Relaxed structures from a DFT study of Cl on Se's site next to N on Se's site in ZnSe (F-43m)

They can include metastable forms and reference structures, such as a clean host or a free molecule. Learned potentials proposed many of the starting structures, and made any amorphous part.

A periodic cell (ClNSe126Zn128), relaxed in HSE06:
256
Lattice="-11.402 11.402 11.402 11.402 -11.402 11.402 11.402 11.402 -11.402" pbc="T T T"
Zn 8.559 11.393 -8.554
Se 7.142 9.958 -7.137
Se 12.819 9.962 -7.132
Se 9.979 12.821 -7.126
Se 7.115 15.678 -7.112
Zn 17.094 5.701 -5.7
Zn 8.569 8.494 -5.744
Zn 5.711 11.386 -5.709
Zn 11.404 11.392 -5.697
Zn 8.549 14.248 -5.699
Zn 5.682 17.099 -5.68
Se 7.136 7.114 -4.284
Se 12.824 7.122 -4.277
Se 4.281 9.972 -4.279
Se 9.971 9.951 -4.297
Se 7.121 12.823 -4.276
Zn 11.393 2.854 -2.855
Zn 17.084 2.86 -2.863
Zn 2.87 5.699 -2.869
Zn 8.56 5.69 -2.856
Zn 14.251 5.702 -2.852
Zn 5.709 8.542 -2.86
Zn 11.406 8.552 -2.853
Zn 2.849 11.394 -2.85
Zn 8.553 11.386 -2.864
Zn 5.692 14.25 -2.846
Zn 2.809 17.095 -2.782
Se 9.977 1.42 -1.422
Se 1.435 4.28 -1.433
Se 7.125 4.271 -1.424
Se 12.827 4.274 -1.424
Se 18.521 4.275 -1.431
Se 4.279 7.126 -1.427
Se 9.978 7.126 -1.425
Se 1.422 9.978 -1.422
Se 7.122 9.975 -1.427
Se 4.263 12.829 -1.421
Se 9.976 12.819 -1.433
Se 7.124 15.675 -1.425
Se 4.273 18.516 -1.413
Zn 11.404 -0.004 0.002
Zn 17.092 0.006 0.007
Zn 8.546 2.841 0
Zn 14.25 2.85 0.002
Zn 2.85 2.851 -0.001
Zn 0.003 5.701 -0.002
Zn 5.701 5.699 -0.003
Zn 11.405 5.703 -0.001
Zn 2.849 8.553 -0.001
Zn 8.551 8.551 -0.003
Zn 0.01 11.423 0.005
Zn 5.692 11.4 0
Zn 2.82 14.228 0.011
Zn 8.554 14.248 -0.004
Zn 5.699 17.085 0.018
Zn 2.809 19.885 0.007
Zn -0.046 16.584 0.519
Se 9.977 -1.427 1.429
Se 1.425 1.424 1.428
Se 7.115 1.411 1.424
Se 12.839 1.412 1.431
Se 18.531 1.422 1.427
Se -1.424 4.277 1.43
Se 4.277 4.273 1.428
Se 9.978 4.27 1.424
Se 15.679 4.273 1.428
Se 1.425 7.125 1.427
Se 7.119 7.132 1.426
Se 12.837 7.134 1.421
Se -1.426 9.984 1.43
Se 4.25 9.998 1.43
Se 9.978 9.979 1.422
Se 7.121 12.83 1.422
Se 4.256 15.675 1.428
Se 1.341 18.447 1.408
Se -1.408 21.357 1.419
Se 1.351 12.888 1.454
N -1.403 15.62 1.484
Zn -2.529 16.79 2.602
Zn -0.297 14.45 2.653
Zn 11.405 2.842 2.848
Zn 8.545 5.697 2.84
Zn 14.252 5.701 2.849
Zn -0.009 8.556 2.847
Zn 5.682 8.563 2.84
Zn 11.408 8.556 2.841
Zn 2.8 11.446 2.837
Zn 8.55 11.407 2.842
Zn 5.69 14.257 2.846
Zn 5.692 -2.855 2.853
Zn 11.406 -2.853 2.854
Zn 2.846 -0.011 2.855
Zn 8.549 -0.003 2.855
Zn 14.273 -0.021 2.852
Zn 5.7 2.843 2.852
Zn 17.102 2.848 2.857
Zn 0.003 2.853 2.859
Zn -2.856 5.701 2.86
Zn 2.847 5.698 2.851
Zn 2.821 17.091 2.875
Zn -0.007 19.9 2.882
Se -1.426 12.865 4.238
Se 1.351 15.649 4.215
Se -4.194 15.693 4.203
Se -1.444 18.442 4.216
Se 9.976 -4.268 4.284
Se 7.121 -1.425 4.28
Se 12.834 -1.429 4.281
Se 4.277 1.418 4.28
Se 9.979 1.425 4.281
Se 15.679 1.421 4.283
Se 1.437 4.27 4.289
Se 7.129 4.273 4.279
Se 12.827 4.273 4.277
Se -1.425 7.123 4.281
Se 4.273 7.128 4.276
Se 9.977 7.126 4.265
Se 15.67 7.125 4.284
Se -4.277 9.976 4.278
Se 1.417 9.983 4.27
Se 7.117 9.984 4.267
Se 4.261 12.834 4.268
Se 4.263 18.524 4.274
Zn -5.639 17.082 5.647
Zn 11.409 -5.698 5.697
Zn 2.849 -2.851 5.709
Zn 14.273 -2.862 5.688
Zn 8.553 -2.837 5.717
Zn 5.711 0.007 5.716
Zn 11.404 -0.004 5.711
Zn 2.871 2.849 5.721
Zn 14.248 2.846 5.712
Zn 8.559 2.853 5.71
Zn 0.002 5.699 5.704
Zn 5.69 5.694 5.695
Zn 11.392 5.696 5.687
Zn 14.246 8.547 5.71
Zn -2.851 8.554 5.703
Zn 2.839 8.557 5.694
Zn 8.546 8.553 5.67
Zn -5.702 11.401 5.702
Zn -0.01 11.436 5.667
Zn 5.686 11.412 5.691
Zn -2.862 14.248 5.68
Zn 2.8 14.265 5.657
Zn 0.01 17.098 5.68
Se 9.978 -7.123 7.123
Se 7.123 -4.274 7.128
Se 12.836 -4.274 7.121
Se 4.281 -1.422 7.131
Se 1.432 1.42 7.13
Se 7.142 1.436 7.145
Se 12.819 1.43 7.141
Se -1.425 4.271 7.128
Se 9.994 4.282 7.148
Se -4.279 7.124 7.131
Se 1.43 7.124 7.129
Se 7.119 7.144 7.117
Se 12.805 7.11 7.147
Se -7.134 9.97 7.133
Se -1.421 9.99 7.113
Se 4.269 9.982 7.121
Se 9.953 9.992 7.11
Se -4.277 12.824 7.127
Se 1.417 12.832 7.12
Se 7.117 12.835 7.118
Se -7.097 15.683 7.101
Se -1.426 15.673 7.119
Se 4.25 15.673 7.105
Se 9.971 -1.404 7.152
Se 4.311 4.267 7.158
Se 15.641 4.283 7.16
Zn 11.408 -8.542 8.546
Zn 8.455 5.634 8.482
Zn -0.001 8.56 8.543
Zn 11.436 8.628 8.475
Zn -2.851 11.4 8.549
Zn 2.839 11.409 8.545
Zn 8.546 11.432 8.549
Zn -5.702 14.248 8.547
Zn 8.551 -5.698 8.551
Zn 5.709 -2.841 8.561
Zn 11.406 -2.849 8.551
Zn 2.871 0.012 8.563
Zn 8.569 0.043 8.609
Zn 0.004 2.847 8.553
Zn 11.395 2.819 8.605
Zn 5.773 2.874 8.615
Zn -2.85 5.699 8.554
Zn 2.857 5.696 8.553
Zn -5.704 8.546 8.557
Zn 5.674 8.552 8.551
Zn -8.558 11.393 8.556
Cl 9.882 7.223 9.88
Se 9.977 -9.966 9.976
Se 4.279 -4.274 9.977
Se 9.978 -4.277 9.977
Se 1.434 -1.42 9.975
Se 7.136 -1.417 9.989
Se 4.304 1.441 9.988
Se 1.43 4.273 9.979
Se -1.423 7.13 9.973
Se 4.285 7.119 9.984
Se -4.279 9.972 9.979
Se 1.43 9.974 9.978
Se 7.119 9.986 9.959
Se 12.805 9.956 9.993
Se -7.134 12.818 9.978
Se 4.273 12.827 9.974
Se 9.958 1.485 10.063
Se 7.24 4.27 10.072
Se 12.743 4.293 10.058
Zn 11.391 -11.388 11.407
Zn 8.545 -8.542 11.405
Zn 5.701 -5.698 11.404
Zn 2.87 -2.833 11.404
Zn 8.561 -2.846 11.413
Zn 0.007 0.003 11.399
Zn 5.764 0.054 11.423
Zn 2.869 2.86 11.411
Zn 0.003 5.703 11.399
Zn 5.738 5.707 11.396
Zn -2.85 8.549 11.404
Zn 2.857 8.55 11.407
Zn -5.72 11.38 11.406
Zn 8.455 8.621 11.469
Zn 8.873 3.099 11.715
Se 7.125 -4.277 12.832
Se 4.305 -1.4 12.822
Se 1.433 1.427 12.826
Se 7.208 1.498 12.812
Se -1.425 4.278 12.825
Se 4.304 4.277 12.826
Se 7.24 7.031 12.833
Se -4.278 7.125 12.83
Se 1.43 7.124 12.83
Se -7.163 9.943 12.819
Se 4.311 9.945 12.836
Zn 0.007 2.856 14.247
Zn 2.869 5.692 14.242
Zn 5.773 8.488 14.229
Zn 5.7 -2.846 14.256
Zn 2.865 0.004 14.25
Zn 8.54 0.021 14.257
Zn 5.747 2.844 14.258
Zn -2.848 5.705 14.257
Se 1.429 -1.426 15.679
Se -1.426 1.43 15.673
Se 4.288 1.429 15.674
Se -4.281 4.279 15.675
Se 1.433 4.277 15.675
Se 4.304 7.115 15.661
Zn 0.008 0.014 17.089
Zn -2.852 2.859 17.098
Zn 2.865 2.852 17.099
Se 1.429 1.424 18.529

A periodic cell (ClNSe126Zn128), relaxed in DD-r2SCAN (15.6% exact exchange):
256
Lattice="-11.3277 11.3277 11.3277 11.3277 -11.3277 11.3277 11.3277 11.3277 -11.3277" pbc="T T T"
Zn 8.502 11.319 -8.5
Se 7.094 9.894 -7.091
Se 12.734 9.899 -7.085
Se 9.912 12.739 -7.08
Se 7.067 15.577 -7.067
Zn 16.98 5.665 -5.664
Zn 8.512 8.439 -5.707
Zn 14.157 8.496 -5.657
Zn 5.672 11.313 -5.672
Zn 11.328 11.319 -5.66
Zn 8.492 14.156 -5.662
Zn 5.643 16.988 -5.643
Se 7.087 7.069 -4.256
Se 12.738 7.077 -4.25
Se 4.251 9.908 -4.252
Se 9.904 9.887 -4.269
Se 7.073 12.74 -4.249
Zn 2.85 5.663 -2.85
Zn 11.318 2.836 -2.836
Zn 8.502 5.654 -2.837
Zn 14.156 5.666 -2.834
Zn 5.67 8.487 -2.842
Zn 11.329 8.497 -2.834
Zn 8.495 11.313 -2.846
Zn 5.653 14.157 -2.828
Zn 2.789 16.984 -2.765
Se 9.911 1.412 -1.413
Se 7.077 4.244 -1.415
Se 12.742 4.246 -1.415
Se 18.398 4.248 -1.423
Se 1.425 4.253 -1.424
Se 4.249 7.081 -1.418
Se 9.911 7.081 -1.415
Se 1.411 9.914 -1.412
Se 7.073 9.912 -1.418
Se 4.232 12.748 -1.412
Se 9.908 12.736 -1.424
Se 7.076 15.574 -1.416
Se 4.243 18.397 -1.405
Zn 11.328 -0.003 0.001
Zn 16.982 0.004 0.006
Zn 2.83 2.834 -0.001
Zn 8.489 2.823 0
Zn 14.156 2.831 0.001
Zn 0.002 5.665 -0.003
Zn 5.662 5.663 -0.003
Zn 11.329 5.667 -0.001
Zn 2.828 8.499 -0.001
Zn 8.492 8.497 -0.004
Zn 0.006 11.349 0.005
Zn 5.652 11.329 -0.001
Zn 2.797 14.141 0.009
Zn 8.496 14.156 -0.004
Zn 5.661 16.976 0.016
Zn 2.789 19.757 0.008
Zn -0.06 16.488 0.504
Se 9.911 -1.417 1.42
Se 1.415 1.416 1.419
Se 7.067 1.403 1.415
Se 12.754 1.403 1.421
Se 18.41 1.413 1.417
Se 4.248 4.246 1.418
Se 9.911 4.243 1.414
Se 15.576 4.246 1.418
Se -1.417 4.25 1.421
Se 1.415 7.079 1.418
Se 7.07 7.087 1.416
Se 12.752 7.088 1.411
Se -1.418 9.919 1.42
Se 4.22 9.935 1.42
Se 9.911 9.915 1.412
Se 7.073 12.747 1.413
Se 1.339 12.807 1.443
Se 4.226 15.575 1.417
Se 1.327 18.33 1.394
Se -1.4 21.219 1.408
N -1.4 15.522 1.47
Zn -0.295 14.362 2.63
Zn -2.519 16.684 2.586
Zn 5.653 -2.835 2.834
Zn 11.329 -2.833 2.835
Zn 2.827 -0.009 2.836
Zn 8.492 -0.001 2.836
Zn 14.179 -0.02 2.832
Zn 0.002 2.836 2.841
Zn 5.662 2.827 2.834
Zn 11.33 2.823 2.828
Zn 16.99 2.83 2.838
Zn -2.839 5.665 2.841
Zn 2.828 5.663 2.833
Zn 8.488 5.661 2.821
Zn 14.158 5.665 2.83
Zn -0.01 8.501 2.828
Zn 5.643 8.509 2.822
Zn 11.332 8.501 2.822
Zn 8.492 11.334 2.824
Zn 2.779 11.374 2.818
Zn 5.65 14.165 2.827
Zn 2.797 16.983 2.851
Zn -0.008 19.772 2.862
Se 12.742 4.246 4.248
Se 4.245 7.083 4.25
Se 9.91 7.081 4.237
Se -4.251 9.912 4.25
Se 1.407 9.919 4.242
Se 7.069 9.92 4.24
Se -1.417 12.785 4.207
Se 4.232 12.752 4.24
Se 1.339 15.549 4.185
Se -4.17 15.592 4.176
Se 7.073 15.579 4.245
Se -1.437 18.324 4.188
Se 4.232 18.404 4.244
Se 9.908 -4.24 4.256
Se 7.073 -1.415 4.252
Se 12.748 -1.419 4.252
Se 4.248 1.41 4.252
Se 9.912 1.417 4.253
Se 15.576 1.412 4.254
Se 1.427 4.243 4.261
Se 7.082 4.247 4.251
Se -1.417 7.077 4.252
Se 15.566 7.079 4.256
Zn 11.317 5.659 5.648
Zn 8.489 8.498 5.634
Zn -0.012 11.364 5.628
Zn -2.844 14.156 5.643
Zn 2.779 14.174 5.618
Zn -5.604 16.972 5.611
Zn 0.007 16.987 5.643
Zn 11.332 -5.66 5.66
Zn 8.495 -2.818 5.679
Zn 14.179 -2.842 5.651
Zn 5.672 0.009 5.679
Zn 11.328 -0.003 5.673
Zn 2.851 2.832 5.685
Zn 8.502 2.836 5.673
Zn 14.154 2.828 5.673
Zn 0 5.663 5.667
Zn 5.654 5.659 5.66
Zn -2.833 8.5 5.665
Zn 2.819 8.503 5.657
Zn 14.151 8.492 5.673
Zn -5.666 11.327 5.665
Zn 5.647 11.338 5.654
Se 9.911 -7.076 7.076
Se 7.073 -4.245 7.08
Se 12.751 -4.245 7.074
Se 4.251 -1.412 7.084
Se 9.904 -1.394 7.105
Se 1.421 1.412 7.083
Se 7.094 1.427 7.098
Se 12.734 1.422 7.093
Se -1.417 4.244 7.081
Se 4.282 4.241 7.112
Se 9.928 4.256 7.101
Se 15.538 4.256 7.112
Se -4.253 7.079 7.083
Se 1.42 7.079 7.082
Se 7.075 7.098 7.075
Se 12.719 7.063 7.101
Se -1.413 9.927 7.065
Se 4.241 9.917 7.075
Se 9.887 9.923 7.069
Se -4.251 12.742 7.079
Se 1.407 12.75 7.073
Se 7.069 12.752 7.072
Se -7.053 15.582 7.055
Se -1.419 15.572 7.073
Se 4.22 15.572 7.057
Zn 8.405 5.599 8.432
Zn 11.36 8.566 8.426
Zn 11.332 -8.485 8.491
Zn 8.493 -5.66 8.495
Zn 5.67 -2.822 8.505
Zn 11.329 -2.829 8.495
Zn 2.851 0.013 8.507
Zn 14.156 -0.007 8.496
Zn 0.002 2.829 8.497
Zn 11.319 2.802 8.547
Zn -2.833 5.663 8.498
Zn 2.836 5.659 8.497
Zn -5.668 8.491 8.501
Zn -0.002 8.506 8.486
Zn 5.636 8.497 8.496
Zn -2.833 11.327 8.492
Zn 2.819 11.335 8.489
Zn 8.489 11.358 8.494
Zn -5.667 14.156 8.491
Zn 5.643 14.17 8.483
Zn 8.512 0.044 8.553
Zn 5.735 2.857 8.559
Cl 9.832 7.157 9.835
Se 9.91 -9.9 9.911
Se 4.249 -4.245 9.911
Se 9.911 -4.248 9.911
Se 1.423 -1.41 9.909
Se 7.087 -1.408 9.923
Se 4.274 1.433 9.922
Se 1.418 4.246 9.914
Se -1.415 7.085 9.907
Se 4.255 7.073 9.919
Se -4.253 9.909 9.913
Se 1.42 9.91 9.913
Se 7.075 9.917 9.894
Se 12.719 9.891 9.929
Se -7.089 12.736 9.912
Se 4.245 12.742 9.909
Se 9.891 1.476 9.996
Se 7.192 4.243 10.007
Se 12.655 4.271 9.989
Zn 11.317 -11.312 11.333
Zn 8.488 -8.484 11.33
Zn 5.662 -5.66 11.329
Zn 2.85 -2.813 11.329
Zn 8.502 -2.827 11.338
Zn 0.005 0.004 11.324
Zn 5.724 0.053 11.348
Zn 2.847 2.842 11.336
Zn 0.001 5.667 11.325
Zn 5.697 5.669 11.323
Zn -2.833 8.494 11.329
Zn 2.836 8.495 11.333
Zn -5.684 11.307 11.332
Zn 8.405 8.56 11.393
Zn 8.808 3.078 11.636
Se 7.077 -4.248 12.748
Se 4.275 -1.391 12.738
Se 1.421 1.418 12.743
Se 7.158 1.488 12.728
Se 4.273 4.25 12.742
Se -1.418 4.25 12.742
Se 7.192 6.985 12.749
Se -4.252 7.08 12.746
Se 1.418 7.078 12.746
Se -7.118 9.88 12.736
Se 4.282 9.88 12.751
Zn 5.735 8.433 14.135
Zn 5.661 -2.827 14.164
Zn 2.844 0.004 14.158
Zn 8.484 0.022 14.164
Zn 0.005 2.837 14.155
Zn 5.706 2.827 14.165
Zn -2.832 5.668 14.164
Zn 2.847 5.656 14.15
Se 1.418 -1.417 15.577
Se -1.419 1.42 15.572
Se 4.258 1.42 15.572
Se 1.421 4.249 15.574
Se 4.274 7.07 15.559
Zn 0.005 0.012 16.98
Zn -2.835 2.841 16.986
Zn 2.844 2.834 16.988
Se 4.239 -1.422 18.414
Se 1.418 1.415 18.408
Zn 2.823 -0.009 19.828

A periodic cell (ClNSe126Zn128), relaxed in r2SCAN:
256
Lattice="-11.333 11.333 11.333 11.333 -11.333 11.333 11.333 11.333 -11.333" pbc="T T T"
Zn 8.506 11.324 -8.504
Se 7.097 9.899 -7.094
Se 12.74 9.903 -7.089
Se 9.916 12.744 -7.084
Se 7.071 15.584 -7.07
Zn 16.988 5.668 -5.667
Zn 8.516 8.444 -5.709
Zn 14.163 8.5 -5.66
Zn 5.675 11.318 -5.675
Zn 11.333 11.324 -5.663
Zn 8.496 14.162 -5.665
Zn 5.646 16.996 -5.646
Se 7.091 7.073 -4.258
Se 12.744 7.08 -4.252
Se 4.253 9.913 -4.253
Se 9.909 9.892 -4.271
Se 7.076 12.746 -4.25
Zn 2.851 5.666 -2.852
Zn 11.323 2.838 -2.838
Zn 8.506 5.657 -2.838
Zn 14.163 5.668 -2.836
Zn 5.673 8.491 -2.843
Zn 11.335 8.501 -2.836
Zn 8.499 11.318 -2.847
Zn 5.656 14.164 -2.829
Zn 2.791 16.992 -2.766
Se 9.915 1.413 -1.414
Se 7.08 4.246 -1.416
Se 12.748 4.248 -1.416
Se 1.425 4.255 -1.424
Se 18.407 4.25 -1.423
Se 4.251 7.084 -1.419
Se 9.916 7.084 -1.416
Se 1.411 9.919 -1.413
Se 7.077 9.917 -1.419
Se 9.913 12.742 -1.425
Se 4.234 12.754 -1.413
Se 7.08 15.581 -1.417
Se 4.246 18.406 -1.406
Zn 11.333 -0.003 0.001
Zn 16.99 0.004 0.006
Zn 2.832 2.836 -0.001
Zn 8.492 2.825 -0.001
Zn 14.163 2.833 0.002
Zn 0.002 5.668 -0.003
Zn 5.665 5.666 -0.003
Zn 11.335 5.67 -0.001
Zn 2.83 8.503 -0.001
Zn 8.497 8.501 -0.004
Zn 5.655 11.334 -0.001
Zn 0.007 11.354 0.005
Zn 2.798 14.148 0.009
Zn 8.5 14.162 -0.004
Zn 5.663 16.984 0.016
Zn 2.791 19.766 0.008
Zn -0.06 16.495 0.505
Se 9.915 -1.417 1.421
Se 1.415 1.417 1.419
Se 7.071 1.404 1.416
Se 12.76 1.404 1.421
Se 18.418 1.414 1.418
Se 4.25 4.248 1.419
Se 9.916 4.245 1.415
Se 15.583 4.248 1.419
Se -1.417 4.252 1.422
Se 1.415 7.082 1.419
Se 7.074 7.09 1.417
Se 12.758 7.091 1.412
Se -1.419 9.924 1.421
Se 4.222 9.939 1.421
Se 9.916 9.92 1.413
Se 1.34 12.812 1.444
Se 7.076 12.753 1.413
Se 4.228 15.582 1.418
Se 1.328 18.339 1.394
Se -1.4 21.228 1.409
N -1.403 15.529 1.471
Zn -0.293 14.369 2.631
Zn -2.522 16.693 2.589
Zn 5.656 -2.837 2.836
Zn 11.335 -2.834 2.836
Zn 2.828 -0.009 2.838
Zn 8.496 -0.001 2.838
Zn 14.185 -0.02 2.834
Zn 0.002 2.837 2.842
Zn 5.664 2.828 2.835
Zn 11.335 2.825 2.83
Zn 16.998 2.832 2.839
Zn -2.841 5.667 2.842
Zn 2.83 5.665 2.834
Zn 8.492 5.664 2.822
Zn 14.165 5.668 2.831
Zn -0.01 8.505 2.829
Zn 5.646 8.513 2.823
Zn 11.338 8.505 2.823
Zn 8.497 11.339 2.825
Zn 2.781 11.379 2.819
Zn 5.653 14.172 2.828
Zn 2.798 16.991 2.852
Zn -0.008 19.781 2.864
Se 12.748 4.248 4.25
Se 9.915 7.084 4.239
Se 1.407 9.924 4.244
Se 7.072 9.924 4.242
Se -1.417 12.792 4.208
Se 4.234 12.758 4.242
Se -4.172 15.599 4.178
Se 1.34 15.556 4.188
Se 7.076 15.587 4.247
Se -1.438 18.332 4.19
Se 4.234 18.412 4.246
Se 9.913 -4.242 4.258
Se 7.076 -1.416 4.254
Se 12.754 -1.419 4.254
Se 4.25 1.411 4.254
Se 9.916 1.418 4.256
Se 15.583 1.413 4.256
Se 1.427 4.245 4.263
Se 7.085 4.249 4.253
Se -1.418 7.081 4.254
Se 4.247 7.086 4.252
Se 15.573 7.083 4.258
Se -4.252 9.918 4.252
Zn 8.493 8.502 5.636
Zn -0.012 11.369 5.63
Zn -2.845 14.163 5.645
Zn 2.781 14.181 5.621
Zn -5.607 16.98 5.614
Zn 0.007 16.995 5.646
Zn 11.338 -5.663 5.663
Zn 8.499 -2.819 5.682
Zn 14.185 -2.844 5.653
Zn 5.675 0.008 5.682
Zn 11.333 -0.003 5.676
Zn 2.852 2.833 5.687
Zn 8.506 2.838 5.676
Zn 14.161 2.829 5.676
Zn 0 5.665 5.67
Zn 5.657 5.661 5.663
Zn 11.322 5.662 5.651
Zn -2.835 8.504 5.668
Zn 2.821 8.507 5.659
Zn 14.157 8.496 5.676
Zn -5.669 11.333 5.667
Zn 5.65 11.343 5.657
Se 9.916 -7.079 7.08
Se 7.077 -4.248 7.083
Se 12.757 -4.247 7.077
Se 4.253 -1.413 7.087
Se 9.909 -1.395 7.108
Se 1.421 1.413 7.086
Se 7.097 1.428 7.101
Se 12.74 1.423 7.096
Se -1.418 4.246 7.084
Se 4.284 4.243 7.115
Se 9.933 4.258 7.105
Se 15.546 4.258 7.116
Se -4.255 7.082 7.087
Se 1.42 7.082 7.085
Se 7.078 7.101 7.078
Se 12.726 7.066 7.104
Se -1.413 9.932 7.068
Se 4.242 9.922 7.078
Se 9.891 9.928 7.072
Se -4.252 12.748 7.082
Se 1.407 12.756 7.076
Se 7.072 12.758 7.075
Se -7.056 15.589 7.058
Se -1.419 15.579 7.076
Se 4.222 15.579 7.061
Zn 8.408 5.601 8.436
Zn 11.366 8.571 8.429
Zn 11.338 -8.489 8.495
Zn 8.496 -5.662 8.499
Zn 5.673 -2.823 8.508
Zn 11.335 -2.831 8.499
Zn 2.852 0.014 8.51
Zn 14.163 -0.007 8.5
Zn 0.002 2.83 8.501
Zn -2.834 5.665 8.502
Zn 2.837 5.662 8.501
Zn -5.67 8.496 8.504
Zn -0.003 8.51 8.49
Zn 5.639 8.5 8.5
Zn -2.835 11.332 8.496
Zn 2.821 11.341 8.493
Zn 8.493 11.364 8.498
Zn -5.67 14.163 8.495
Zn 5.646 14.177 8.487
Zn 8.516 0.043 8.556
Zn 11.325 2.803 8.552
Zn 5.738 2.859 8.562
Cl 9.838 7.158 9.842
Se 9.915 -9.905 9.916
Se 4.251 -4.247 9.915
Se 9.915 -4.25 9.916
Se 1.424 -1.41 9.914
Se 7.091 -1.408 9.927
Se 4.276 1.434 9.927
Se 1.419 4.248 9.918
Se -1.416 7.088 9.912
Se 4.256 7.076 9.924
Se -4.255 9.913 9.918
Se 1.42 9.915 9.918
Se 7.078 9.922 9.899
Se 12.726 9.896 9.934
Se -7.093 12.742 9.917
Se 4.247 12.748 9.914
Se 9.895 1.476 10.001
Se 7.195 4.244 10.013
Se 12.661 4.273 9.994
Zn 11.321 -11.317 11.338
Zn 8.492 -8.488 11.336
Zn 5.665 -5.663 11.334
Zn 2.851 -2.815 11.334
Zn 8.506 -2.828 11.343
Zn 0.005 0.004 11.33
Zn 2.849 2.843 11.341
Zn 0.001 5.67 11.33
Zn 5.699 5.672 11.328
Zn -2.834 8.498 11.335
Zn 2.837 8.499 11.338
Zn -5.687 11.313 11.337
Zn 5.726 0.053 11.353
Zn 8.408 8.564 11.399
Zn 8.811 3.078 11.64
Se 4.277 -1.391 12.744
Se 1.422 1.419 12.749
Se 7.161 1.489 12.734
Se -1.418 4.252 12.748
Se 4.275 4.251 12.749
Se -7.121 9.884 12.742
Se 7.08 -4.25 12.754
Se 7.195 6.987 12.756
Se -4.253 7.084 12.752
Se 1.419 7.082 12.752
Se 4.284 9.885 12.757
Zn 5.738 8.438 14.141
Zn 5.663 -2.828 14.17
Zn 2.845 0.004 14.164
Zn 8.488 0.022 14.17
Zn 0.005 2.838 14.162
Zn 5.708 2.828 14.172
Zn -2.833 5.671 14.171
Zn 2.849 5.659 14.157
Se 1.418 -1.417 15.584
Se -1.419 1.42 15.579
Se 4.26 1.421 15.579
Se 1.422 4.251 15.581
Se 4.276 7.073 15.566
Zn 0.005 0.011 16.989
Zn -2.836 2.842 16.994
Zn 2.845 2.836 16.996
Se 4.241 -1.423 18.423
Se 1.418 1.416 18.417
Zn 2.824 -0.009 19.837
